Calculated properties

DFT (r2SCAN) run on SiS2 in I212121 finished: gap slope with pressure = -87.5 meV/GPa, computed gap slope with log volume = 2.69 eV, computed least direct gap slope with log volume = 2.63 eV, hydrostatic bulk modulus = 30.8 GPa